Calculated properties

r2SCAN, for the best-conducting or the mean polarisation gives CdPd3Sr3As4 in Pmmm a lowest plasmon energy (best-conducting or mean polarization) of 13.40 eV.
r2SCAN, for the best-conducting or the mean polarisation predicts that AgS in P63/mmc has a lowest plasmon energy (best-conducting or mean polarization) of 1.66 eV.
PBEsol, for the best-conducting or the mean polarisation gives Ga3SrGe in I4mm (wavelength: 800, thickness: 10) a lowest plasmon energy (best-conducting or mean polarization) of 12.72 eV.
r2SCAN, for the best-conducting or the mean polarisation predicts that Nb3NaS6 in P-31m (wavelength: 555, thickness: 200) (remark: above a zero of ε1 at 1.41 eV that is too damped to count) has a lowest plasmon energy (best-conducting or mean polarization) of 8.76 eV.